Computed values

Task: estimate the r²SCAN result for the (001) surface of AuCu3In in Imma (19.1 Å film).
Answer: γ_surf 1.24 J m-2

Q: What does optPBE-vdW give for hexagonal KZnSb(11-20) in P-6m2 (4.5 Å film) (remark: doubtful: it includes the strain energy of another functional's geometry)?
A: The γ_surf is 0.46 J m-2.